Simulation summary

Crystal  Symmetry  System  Functional  Result
MoCo₃Ni₄  I4/mmm  -  EAM (force field)  elastic constant C44 109.0 GPa; Poisson's ratio (Hill average) 0.361; longitudinal speed of sound in a polycrystal 4.987 km/s; transverse speed of sound in a polycrystal 2.326 km/s; elastic Debye temperature 345.7 K
AgGa₃AsPSe₂  Pm  superlattice with a 2 + 2 repeat  HLE16  mean electron effective mass 0.13 m_e
Co₂PtCu₃  Amm2  -  PBEsol  volume 11.8 Å³/atom
HfZrIr3Ni3  Pmmm  2 + 2 superlattice  r²SCAN  volume 14.2 Å³/atom